Formula, Space group, System, Functional, Calculated E_gap [eV]
SnWS2Se2, "P3m1, #156", constrained to the SnGeS2Se2 lattice, r²SCAN, 0.00